* cubic BAs in F-43m, +1% biaxial strain in the (001) plane, other dimensions held: GFN1-xTB (tight binding) energy difference ΔE with respect to the unstrained lattice 3.008 meV atom⁻¹, mean biaxial stress (tension positive) 3.599 GPa
* Sn2GeSiO8 in No. 82: MACE-MPA-0 (machine-learned potential) softest optical mode frequency at q = 0 (negative if unstable) 90.15 1/cm